Ca2IrZn (R3m) / r²SCAN+rVV10 / ε″ (interband, 0.5 eV) 27 / ε″ (interband, 0.75 eV) 29 / ε″ (interband, 1 eV) 19 / ε″ (interband, 1.25 eV) 17 / ε″ (interband, 1.5 eV) 12 / ε″ (interband, 2 eV) 14
C6H14N4S2 (P-1) / r²SCAN+rVV10 / E_form -0.13 eV/atom
LiBC4O8 (Pnma) / DFT-r2SCAN / abs(C_Q) for B 0.506 MHz / highest zero-field quadrupole resonance frequency of the B nuclei 0.277 MHz
ordered Hf0.5Ti0.5Pd2 (C2/m) / DFT-r2SCAN / main component V_zz of the EFG tensor at Hf -8.94 ×10²¹ V/m² / electric field gradient asymmetry η at the hafnium nucleus 0.09 / abs(C_Q) for Hf 729 MHz / highest zero-field quadrupole resonance frequency of the Hf nuclei 156 MHz / main component V_zz of the EFG tensor at Ti -1.42 ×10²¹ V/m² / electric field gradient asymmetry η at the titanium nucleus 0.44
Cs5BiO (Immm) / r²SCAN+rVV10 shifted to the HSE06 gap / calculated excess of the optical onset over the energy gap 0.36 eV / photon energy at which the direct absorption coefficient reaches 10 μm⁻¹ 1.76 eV / optical absorption coefficient for vertical transitions at a wavelength of 589 nm 9.8 per μm / maximum theoretical PV efficiency for a 0.5-micrometer-thick absorber (direct absorption only) 18.7 %
C10H12N2O10S2Zn (P21/c) / r²SCAN+rVV10 / cell volume per atom 9.7 Å^3/atom
LaCeZn2As2O2 (P4mm) / DFT-HSE06 / calculated E_g 1.32 eV
RbHoCdBr6 (P-31c) / r²SCAN+rVV10 / splitting of the top two valence bands 0.00 eV
Tl2ZnVF6 (Fm-3m) / r²SCAN+U / site-projected magnetic moment of V 2.30 Bohr magnetons
Ta3W4 (I4/mmm) / DFT-r2SCAN / E_form -0.10 eV/atom
VRh6Al (P4/mmm) / DFT-r2SCAN / magnetization M 0.00 μB/atom
CaPdAsO6 (P312) / DFT-r2SCAN / bulk modulus K 120 GPa
RbKIn2Br4 (P2/m) / r²SCAN+rVV10 / cell volume per atom 36.7 Å^3/atom
ZnGeAs2 (R3m) / DFT-r2SCAN / 3d-projected local density of states at the Fermi level per eV per zinc atom 0.013 / 4s-projected local density of states at the Fermi level per eV per germanium atom 0.050 / 4p-projected local density of states at the Fermi level per eV per germanium atom 0.052 / 4s-projected local density of states at the Fermi level per eV per arsenic atom 0.013 / 4p-projected local density of states at the Fermi level per eV per arsenic atom 0.16
Sc5ZrRh6 (Cmmm) / DFT-r2SCAN / plasma energy ħω_p 4.39 eV / rms Fermi velocity ⟨v_F²⟩^(1/2) 4.91 ×10⁵ m/s / ρ_0λ product 13.9 ×10⁻¹⁶ Ω m² / lowest Drude plasma frequency 4.07 eV / max. plasma freq. 4.61 eV / ρ × λ (best axis) 12.9 ×10⁻¹⁶ Ω m²
Mn3P (I-4) / DFT-r2SCAN / shear modulus G 62.7 GPa / Young's modulus E 148 GPa / Poisson's coefficient ν 0.18 / density 6.20 g cm⁻³ / bulk modulus 77.5 GPa / universal elastic anisotropy (A_U) 0.16 [experimental value: density 6.7 g/cm³]